Calculated properties

With r2SCAN+rVV10, we obtain for NH₃ adsorbed on Si(111)-(1×1)-F with monolayer F termination of the top Si atoms (molecular adsorbate, areal density 0.87 nm⁻²) (remark: an idealized termination) a net charge of the adsorbed species by Bader partitioning of 0.09 e and a shift in the local vacuum level above the surface upon adsorption of -0.71 eV.
With r2SCAN+rVV10, we obtain for Mo(C6H6)2 adsorbed on hydroxylated α-Al2O3(0001), with 15.3 bridging OH per nm² (coverage 0.73 per nm², intact) a net charge of the adsorbed species by Bader partitioning of 0.00 e and a shift in the local vacuum level above the surface upon adsorption of 0.06 eV.
With r2SCAN+rVV10, we obtain for the O₃ adsorption complex on OH-covered amorphous SiO₂, with 4.1 OH groups/nm² (molecular adsorbate, areal density 0.69 nm⁻²) (remark: one small patch, and a learned potential made the glass; the surface is metastable, as it has a lower form) a net charge of the adsorbed species by Bader partitioning of -0.01 e and a shift in the local vacuum level above the surface upon adsorption of 0.02 eV.
With rev-vdW-DF2, we obtain for the cyclo-C(CC)CHCHCHCH adsorption structure on Mo(110) a net charge of the adsorbed species by Bader analysis of -2.01 e, a ΔWF on adsorption, 1.12 nm² per adsorbate of -0.49 eV and an upper end of the adsorbate's harmonic vibrational spectrum of 3087 cm-1.
With r2SCAN+rVV10, we obtain for 2,2,6,6-tetramethyl-3,5-heptanedione (enol) adsorbed on Ru(0001), with a quarter layer of O in hcp hollows (2×2) (molecular adsorbate, areal density 0.57 nm⁻²) a net charge of the adsorbed species by Bader partitioning of 0.05 e and a ΔΦ of -1.15 eV.
With r2SCAN+rVV10, we obtain for BCl₃ adsorbed on TiN(111) terminated by a NH monolayer that continues the N sublattice (molecular adsorbate, areal density 1.08 nm⁻²) (remark: an idealized termination) a net charge of the adsorbed species by Bader partitioning of -0.03 e and a ΔΦ of 2.31 eV.
With rev-vdW-DF2, we obtain for atomic H adsorbed on Rh(111) precovered with 10.2 H per nm² (1.57 nm² cell) a net charge of the adsorbed species by Bader analysis of -0.14 e, a Δφ on adsorption of 0.00 eV and an upper end of the adsorbate's harmonic vibrational spectrum of 1142 cm-1.
With r2SCAN+rVV10, we obtain for ZrCp(NMe2)3 adsorbed on AlN(0001), with NH2 on three in four of the top Al atoms and NH3 on the rest (molecular adsorbate, areal density 1.00 nm⁻²) (remark: the slab has an unscreened polarization field) a net charge of the adsorbed species by Bader partitioning of -0.01 e and a shift in the local vacuum level above the surface upon adsorption of -0.05 eV.
With r2SCAN+rVV10, we obtain for SiH₃(NiPr₂)/Ge(100)-(2×1)-H (one H bonded to each dimer atom) (molecular adsorbate, areal density 0.78 nm⁻²) a net charge of the adsorbed species by Bader partitioning of -0.01 e and a shift in the local vacuum level above the surface upon adsorption of -0.11 eV.
Calculations on HCHO adsorbed at the bare (101) facet of anatase-phase TiO₂ (molecular adsorbate, areal density 0.86 nm⁻²) with r2SCAN+rVV10 yield a net charge of the adsorbed species by Bader partitioning of 0.11 e and a shift in the local vacuum level above the surface upon adsorption of -0.17 eV.
Calculations on Hf(NMe2)4 adsorbed on a free monolayer of MoS2 (molecular adsorbate, areal density 0.72 nm⁻²) with r2SCAN+rVV10 yield a net charge of the adsorbed species by Bader partitioning of 0.11 e and a shift in the local vacuum level above the surface upon adsorption of -0.33 eV.
Calculations on Zn-precovered Ir(111) (9.7 Zn per nm²) with adsorbed C₂H₄ (surface cell area 1.03 nm²) with rev-vdW-DF2 yield a net charge of the adsorbed species by Bader analysis of -0.25 e, a Δφ on adsorption of -0.03 eV and an upper end of the adsorbate's harmonic vibrational spectrum of 2986 cm-1.
Calculations on Co(tmeda) adsorbed on Si-terminated CoSi2(111) precovered with 2.7 Co per nm² (1.12 nm² cell, tmeda: tetramethylethylenediamine) with rev-vdW-DF2 yield a net charge of the adsorbed species by Bader analysis of 0.04 e, a Δφ on adsorption of -1.66 eV and an upper end of the adsorbate's harmonic vibrational spectrum of 3048 cm-1.
Calculations on CH2 adsorbed on Al/Sc-terminated Al3Sc(111) with rev-vdW-DF2 yield a net charge of the adsorbed species by Bader analysis of -1.40 e, a ΔWF on adsorption, 1.16 nm² per adsorbate of -0.16 eV and an upper end of the adsorbate's harmonic vibrational spectrum of 3019 cm-1.
With r2SCAN+rVV10, we obtain for HCOOH adsorbed at the bare (100) face of cubic TaN, distorted (molecular adsorbate, areal density 0.65 nm⁻²) (remark: the thin slab distorts; the surface is metastable, as it has a lower form; at best metastable, as a reacted form is lower in r2SCAN+rVV10) a net charge of the adsorbed species by Bader partitioning of -0.38 e and a ΔΦ of 0.00 eV.
With rev-vdW-DF2, we obtain for CH₂CCH on Si-terminated NiSi₂(111) a net charge of the adsorbed species by Bader analysis of -1.95 e, a ΔWF on adsorption, 1.15 nm² per adsorbate of -0.30 eV and an upper end of the adsorbate's harmonic vibrational spectrum of 3012 cm-1.
With rev-vdW-DF2, we obtain for CH3NH adsorbed on Ni-terminated δ-Ni2Si(100) (axes b < a < c) a net charge of the adsorbed species by Bader analysis of -0.61 e, a ΔWF on adsorption, 1.05 nm² per adsorbate of -0.53 eV and an upper end of the adsorbate's harmonic vibrational spectrum of 3363 cm-1.
With rev-vdW-DF2, we obtain for Mo(NH)F₆* on the Mo/N-terminated β-Mo₂N(001) surface (remark: some starts fell apart, so it may be short-lived) a net charge of the adsorbed species by Bader analysis of -1.83 e, a ΔWF on adsorption, 1.08 nm² per adsorbate of 1.79 eV and an upper end of the adsorbate's harmonic vibrational spectrum of 3322 cm-1.
With r2SCAN+rVV10, we obtain for H₂S adsorption on fluorinated β-Ga₂O₃(010) (2.9 F_t and 8.7 F_br per nm²) (molecular adsorbate, areal density 0.73 nm⁻²) (remark: the surface is metastable, as it has a lower form) a net charge of the adsorbed species by Bader partitioning of 0.26 e and a shift in the local vacuum level above the surface upon adsorption of -0.50 eV.
With rev-vdW-DF2, we obtain for CHCHCHCHCH adsorbed on Co(0001) a net charge of the adsorbed species by Bader analysis of -1.10 e, a ΔWF on adsorption, 0.85 nm² per adsorbate of -0.78 eV and an upper end of the adsorbate's harmonic vibrational spectrum of 3010 cm-1.
Calculations on SiH3(NMe2) adsorbed on bare C54-TiSi2(001) (molecular adsorbate, areal density 0.64 nm⁻²) with r2SCAN+rVV10 (remark: the thin slab distorts; the surface is metastable, as it has a lower form) yield a net charge of the adsorbed species by Bader partitioning of -0.68 e and a ΔΦ of 0.03 eV.
Calculations on CH₃CH(CH₂)OH on Ni(111) with rev-vdW-DF2 yield a net charge of the adsorbed species by Bader analysis of -0.16 e, a ΔWF on adsorption, 0.85 nm² per adsorbate of -1.06 eV and an upper end of the adsorbate's harmonic vibrational spectrum of 3579 cm-1.
Calculations on SiCl₄ on clean Cu(111) (molecular adsorbate, areal density 1.14 nm⁻²) with r2SCAN+rVV10 (remark: at best metastable, as a reacted form is lower in r2SCAN+rVV10) yield a net charge of the adsorbed species by Bader partitioning of -0.04 e and a ΔΦ of -0.50 eV.
With rev-vdW-DF2, we obtain for Ru(CH3C(O)CC(CH3)O)(acac) adsorbed on Al-terminated RuAl(100) (acac: acetylacetonate) a net charge of the adsorbed species by Bader analysis of -4.17 e, a ΔWF on adsorption, 1.61 nm² per adsorbate of 0.10 eV and an upper end of the adsorbate's harmonic vibrational spectrum of 3068 cm-1.
With rev-vdW-DF2, we obtain for AlCpI adsorbed on Al/Co-terminated CoAl(110) a net charge of the adsorbed species by Bader analysis of -0.38 e, a ΔWF on adsorption, 0.91 nm² per adsorbate of -0.20 eV and an upper end of the adsorbate's harmonic vibrational spectrum of 3044 cm-1.